First-principles data

Calculations on the reaction HI* → H* + I* on Ru(0001) precovered with 3.1 Me-amd per nm² (1.59 nm² cell, Me-amd: N,N'-dimethylacetamidinate) with rev-vdW-DF2 (remark: the saddle is mainly another motion than the bond's breaking) yield a TS I···H distance (bond cleavage) of 1.77 Å, an absolute value of the transition-state imaginary frequency, frozen slab of 621 cm^-1, a net atomic Bader charges summed over the adsorbate in the transition state of -0.02 e and a ZPVE correction to the forward barrier height of -0.05 eV.